crystal; symmetry; system; method; remark; result
SiO2 on Si(001); -; "Si atom (bonded to 3 Si at 2.34 to 2.39 Å; 0.0 Å from the defect's centre; 0.8 Å into the Si from the interface) at a Si dangling bond (backed by three Si, a centre of the Pb family) (charge -1; 0.8 Å into the Si from the interface) in a stack"; HSE06 ΔSCF; "atoms' shifts narrowly missed their lab check; one small model of the interface; the frozen core made Si's shifts 12% too large in test molecules"; Si 2p BE shift (zero at the mean line inside defect-free Si) -1.28 eV
nitrided SiO2 on the polar faces of 4H-SiC; -; "Si atom (bonded to 3 O at 1.61 to 1.63 Å and 1 Si at 2.36 Å; 1.4 Å from the defect's centre; 3.5 Å into the amorphous SiO2 from the interface at the C face (000-1) of 4H-SiC) at an O vacancy (charge 0; 3.4 Å into the amorphous SiO2 from the interface at the C face (000-1) of 4H-SiC) in a stack"; PBEsol ΔSCF on HSE06 geometries; "atoms' shifts narrowly missed their lab check; one small model of the interface; the frozen core made Si's shifts 12% too large in test molecules; includes this model's interface dipole"; "Si 2p core-level shift relative to the mean binding energy inside defect-free 4H-SiC 1.63 eV; Si 2p initial-state shift with respect to the average binding energy in the interior of the 4H-SiC without the defect 0.49 eV; final-state (FS) part of the silicon 2p photoemission line shift from the interior average of the 4H-SiC in the absence of the defect 1.14 eV"
beta-Si3N4; -; (Hf_Si + Si_N) complex, charge +3, on the N site with 3 Si at 1.73 to 1.74 Å, atom: Si with 3 N at 1.72 to 1.81 Å, 1.7 Å from the defect; HSE06 ΔSCF on r²SCAN geometries; "such values missed their lab check; the frozen core may make Si's shifts 10 to 20% too large"; Si 2p core-level shift relative to the perfect crystal 0.22 eV
AlN; -; (Ga_Al + Si_Al) complex, charge +1, atom: Si with 4 N at 1.77 to 1.78 Å, part of the defect; HSE06 ΔSCF on r²SCAN geometries; "such values missed their lab check; the frozen core may make Si's shifts 10 to 20% too large"; Si 2p core-level shift with respect to Si_Al in the +1 charge state -0.05 eV
4H-SiC; P63mc; Al on Si's site next to B on C's site, 4H polytype, charge 0, on the C site with 4 Si at 1.89 Å and the Si site with 4 C at 1.89 to 1.90 Å, atom: Si with 3 C at 1.87 to 1.93 Å and 1 B at 1.93 Å, 1.9 Å from the defect; PBEsol ΔSCF on r²SCAN geometries; "such values missed their lab check; the frozen core may make Si's shifts 10 to 20% too large"; "Si 2p binding energy shift with respect to the corresponding site in the pristine bulk -0.48 eV; ΔEB(Si 2p) relative to the perfect-crystal Si site average -0.46 eV"
SiO2 on the (001) surface of Si0.5Ge0.5 constrained in plane to the silicon lattice; -; "Si atom (bonded to 3 O at 1.64 to 1.66 Å and 1 Si at 2.51 Å; 1.3 Å from the defect's centre; 3.7 Å into the amorphous SiO2 from the interface) at an O vacancy (charge 0; 4.5 Å into the amorphous SiO2 from the interface) in a stack"; r²SCAN ΔSCF on HSE06 geometries; "atoms' shifts narrowly missed their lab check; one small model of the interface; the alloy is an ordered stand-in; a final state kept from drawing electrons into an empty level; the frozen core made Si's shifts 12% too large in test molecules; includes this model's interface dipole"; Si 2p binding energy shift referenced to the average in the interior of defect-free Si0.5Ge0.5 3.99 eV
a-Al2O3-coated a-SiO2; -; "Si atom (bonded to 1 H at 1.48 Å and 3 O at 1.58 to 1.66 Å; bonded to the added H; 0.2 Å into the amorphous Al2O3 from the interface) at an O vacancy with added 2 H (charge 0; 0.8 Å into the amorphous Al2O3 from the interface) in a stack"; HSE06 ΔSCF; "atoms' shifts narrowly missed their lab check; one small model of the interface; the frozen core made Si's shifts 12% too large in test molecules; includes this model's interface dipole"; Si 2p XPS peak shift toward higher binding energy from the average position inside the amorphous SiO2 before the defect is introduced -0.60 eV
polar-oriented Al0.25Ga0.75N with Si3N4 overlayers; -; "Si atom (bonded to 4 N at 1.66 to 1.86 Å; 3.1 Å from the defect's centre; 3.2 Å into the amorphous Si3N4 from the interface at the metal face (0001) of Al0.25Ga0.75N) at an N vacancy (charge +3; 5.3 Å into the amorphous Si3N4 from the interface at the N face (000-1) of Al0.25Ga0.75N) in a stack"; HSE06 ΔSCF; "atoms' shifts narrowly missed their lab check; one small model of the interface; includes a wider rearrangement of the stack; atoms move off their sites; the frozen core made Si's shifts 12% too large in test molecules"; Si 2p XPS peak shift toward higher binding energy from the average position inside the amorphous Si3N4 before the defect is introduced 1.53 eV